DFT results

- Be1 Mg1 Se2 (Cm, no. 8): vdW-DF3-opt1 (remark: doubtful) conduction-band effective mass 0.20 m₀
- LiTiNO (Pmmn): TASK (remark: doubtful) conduction-band effective mass 0.96 m₀
- Ag2 Te4 W1 (I-42m, no. 121): SCAN conduction-band effective mass 0.62 m₀
- Al4 As4 In1 N1 (Imm2, no. 44): r²SCAN conduction-band effective mass 0.12 m₀
- Al2 Ba1 Mo1 O9 Sr2 (P-3m1, no. 164): PBEsol conduction-band effective mass 0.98 m₀
- As1 P1 S6 Ti1 (R3, no. 146): r2SCAN+D3(BJ) conduction-band effective mass 2.30 m₀
- Cd1 Pb3 S3 Se1 (R3m, no. 160): r²SCAN conduction-band effective mass 0.67 m₀
- Mg4Cd2Te5Se (P1): PBEsol conduction-band effective mass 0.15 m₀
- Ba2 Br1 Ga1 O3 (P4/nmm, no. 129): r²SCAN conduction-band effective mass 0.38 m₀
- Br1 Ca1 I3 Sr1 (C2/m, no. 12): rVV10 (remark: doubtful) conduction-band effective mass 0.68 m₀
- As1 Br5 K2 (C2, no. 5): r²SCAN (remark: doubtful) conduction-band effective mass 0.76 m₀
- Cd5 O1 Te4 (I-4m2, no. 119): PBEsol conduction-band effective mass 0.04 m₀
- S1 Te1 Tl1 (P1, no. 1): r2SCAN+SOC conduction-band effective mass 0.31 m₀
- Ca1 Mg2 Se3 (Immm, no. 71): r2SCAN+D4 (remark: doubtful) conduction-band effective mass 0.45 m₀
- Al1 Ir1 Mg1 Zr1 (F-43m, no. 216): r2SCAN+rVV10 conduction-band effective mass 1.26 m₀
- RbBaBi (P63/mmc): HSEsol conduction-band effective mass 0.12 m₀
- B2GaAl2N5 (I-4m2): TM conduction-band effective mass 0.52 m₀
- K4 Pb1 Se2 Sn1 Te2 (Pm, no. 6): PBEsol conduction-band effective mass 0.35 m₀
- Ca2 Hg1 Te4 Zn1 (R3m, no. 160): r²SCAN conduction-band effective mass 0.12 m₀
- Cd1 Mg4 Se6 Zn1 (C2/m, no. 12): r²SCAN (remark: doubtful) conduction-band effective mass 0.28 m₀
- As2 Cd1 K4 (R-3m, no. 166): LAK conduction-band effective mass 0.26 m₀
- Ca3 S2 Sr1 Te2 (Cmmm, no. 65): r2SCAN+D3(BJ)-ATM conduction-band effective mass 0.35 m₀
- Cl6 Cu1 Li1 Sr1 (P312, no. 149): HISS conduction-band effective mass 2.20 m₀
- RbInS2 (R-3m): mTASK conduction-band effective mass 0.51 m₀
- Cd3 S1 Se4 Zn2 (R3m, no. 160): HISS conduction-band effective mass 0.14 m₀
- Cl3 In1 K1 (R3, no. 146): r²SCAN conduction-band effective mass 0.61 m₀
- F6 Ga1 Sn1 Tl1 (P3, no. 143): WC conduction-band effective mass 0.73 m₀
- I3 K2 Na1 (P-3m1, no. 164): r²SCAN conduction-band effective mass 0.32 m₀
- Al2 Si1 Te1 (I-42d, no. 122): PBEsol+D3(BJ) (remark: doubtful) conduction-band effective mass 0.33 m₀
- Cu4 Te4 Ti1 (I-42m, no. 121): HLE17 conduction-band effective mass 1.25 m₀
- Bi1 K1 O6 Zr2 (P4mm, no. 99): r²SCAN conduction-band effective mass 1.42 m₀
- Al1 Cl6 Rb1 (P1, no. 1): r2SCAN+D3(BJ)-ATM (remark: doubtful) conduction-band effective mass 3.72 m₀